Simulation summary

formula & symmetry & case & functional & result \\
\hline
cubic KBH4 & #216 & - & hybrid DFT (HSE06) & calculated electronic band gap 7.45 eV \\
SrCdF4 & #166 & Ag_Sr center, 1 in every 4 substituted & DFT (PBEsol) & net μ_spin per cell 1 μ_B; largest single-site spin moment (m_max) 0.506 μ_B \\